When B on P's site in InAl3P4 [P-43m] (an ordered alloy) is calculated with DD-RSH-CAM (remark: a charge may not be stable; a further charge may be stable), the maximum stable charge state, q_max is 4 e.

We ran DD-RSH-CAM on Ca_Al in ordered In₀.₂₅Al₀.₇₅As [No. 215] (ordered alloy) (remark: a further charge may be stable; this method missed its lab check) and found that its maximum stable charge state, q_max is 0.00 e and its lowest value of q among the stable charge states is -1 e.

We ran HSE on Li_Mg in ordered Mg₀.₁₂₅Zn₀.₈₇₅Se [No. 216] (ordered alloy) (remark: a further charge may be stable; not checked against measurements) and found that its maximum stable charge state, q_max is 1 e and its lowest value of q among the stable charge states is -1 e.

We ran r2SCAN+rVV10 with HSE06 band edges on Cl on Te's site in BiSbTe3 [P2/m] (an ordered alloy, on the 1e site with 2 Sb + 4 Bi neighbours at a mean 3.23 Å) (remark: a further charge may be stable; this method missed its lab check) and found that its maximum stable charge state, q_max is 1 e and its lowest value of q among the stable charge states is 0.00 e.

We ran r2SCAN with HSE06 band edges on Mo_Al in ordered Ga₀.₈₇₅Al₀.₁₂₅As [No. 216] (ordered alloy) and found that its maximum stable charge state, q_max is 1 e and its lowest value of q among the stable charge states is -1 e.

When Liᵢ in GaP is calculated with DD-RSH-CAM (remark: a lower state may be missing; this method missed its lab check), the maximum stable charge state, q_max is 1 e and the lowest value of q among the stable charge states is 0.00 e.

We ran DD-RSH-CAM on Br on As's site in cubic BAs and found that its maximum stable charge state, q_max is 2 e and its lowest value of q among the stable charge states is 0.00 e.

We ran r2SCAN with HSE06 band edges on Ti on Mg's site in MgZn3Se4 [P-43m] (an ordered alloy) (remark: a further charge may be stable; this method missed its lab check) and found that its maximum stable charge state, q_max is 2 e and its lowest value of q among the stable charge states is 0.00 e.